Simulation summary

[MACE-MPA-0 (machine-learned potential)] monoclinic Co2Pt6Cu5Ni3 (C2) (remark: doubtful: the cell and its end members may not have kept one structure): energy of mixing from CoPt3Ni4 and CoPt3Cu4 in the Imm2 structure = 1.113 meV/atom